{"formula": "monoclinic AgHgPS4", "sg": "Pc", "case": "p-type transport", "xc": "r²SCAN+SOC", "Seebeck coefficient at 300 K (doping 1e+18 per cm³) [μV/K]": 502, "Seebeck coefficient at 300 K (doping 1e+19 per cm³) [μV/K]": 307, "Seebeck coefficient at 300 K (doping 1e+20 per cm³) [μV/K]": 142, "Seebeck coefficient at 300 K (doping 1e+21 per cm³) [μV/K]": 47}
{"formula": "alpha-lithium amidoborane (LiBNH5)", "case": "CB electrons", "xc": "HSE06+SOC", "Seebeck coefficient at 300 K (doping 1e+18 per cm³) [μV/K]": -425, "Seebeck coefficient at 300 K (doping 1e+19 per cm³) [μV/K]": -232, "Seebeck coefficient at 300 K (doping 1e+20 per cm³) [μV/K]": -81}
{"formula": "monoclinic AsS2", "sg": "C2", "case": "CB electrons", "xc": "r²SCAN+SOC", "Seebeck coefficient at 300 K (doping 1e+18 per cm³) [μV/K]": -513, "Seebeck coefficient at 300 K (doping 1e+19 per cm³) [μV/K]": -319, "Seebeck coefficient at 300 K (doping 1e+20 per cm³) [μV/K]": -154, "Seebeck coefficient at 300 K (doping 1e+21 per cm³) [μV/K]": -73}
{"formula": "rhombohedral Cs3(B12H12)Cl", "sg": "R-3m", "case": "p-type transport", "xc": "r²SCAN+SOC", "Seebeck coefficient at 300 K (doping 1e+18 per cm³) [μV/K]": 773, "Seebeck coefficient at 300 K (doping 1e+19 per cm³) [μV/K]": 574, "Seebeck coefficient at 300 K (doping 1e+20 per cm³) [μV/K]": 376, "Seebeck coefficient at 300 K (doping 1e+21 per cm³) [μV/K]": 180}
{"formula": "elpasolite Cs2NaYBr6", "sg": "Fm-3m", "case": "CB electrons", "xc": "HSE06+SOC", "Seebeck coefficient at 300 K (doping 1e+18 per cm³) [μV/K]": -648, "Seebeck coefficient at 300 K (doping 1e+19 per cm³) [μV/K]": -451, "Seebeck coefficient at 300 K (doping 1e+20 per cm³) [μV/K]": -261, "Seebeck coefficient at 300 K (doping 1e+21 per cm³) [μV/K]": -106}
{"formula": "titanite-type CaAlSiO4F", "case": "CB electrons", "xc": "HSE06+SOC", "Seebeck coefficient at 300 K (doping 1e+18 per cm³) [μV/K]": -398, "Seebeck coefficient at 300 K (doping 1e+19 per cm³) [μV/K]": -208, "Seebeck coefficient at 300 K (doping 1e+20 per cm³) [μV/K]": -66}
{"formula": "cotunnite HfO2", "sg": "Pnma", "case": "electrons", "xc": "HSE06+SOC", "Seebeck coefficient at 300 K (doping 1e+18 per cm³) [μV/K]": -482, "Seebeck coefficient at 300 K (doping 1e+19 per cm³) [μV/K]": -286, "Seebeck coefficient at 300 K (doping 1e+20 per cm³) [μV/K]": -112, "Seebeck coefficient at 300 K (doping 1e+21 per cm³) [μV/K]": -25}
{"formula": "Ba2MgF6", "sg": "I4/mmm", "case": "holes", "xc": "r²SCAN+SOC", "remark": "The holes are so heavy that they may hop rather than move in bands, which the calculation assumes", "Seebeck coefficient at 300 K (doping 1e+18 per cm³) [μV/K]": 816, "Seebeck coefficient at 300 K (doping 1e+19 per cm³) [μV/K]": 618, "Seebeck coefficient at 300 K (doping 1e+20 per cm³) [μV/K]": 420, "Seebeck coefficient at 300 K (doping 1e+21 per cm³) [μV/K]": 226}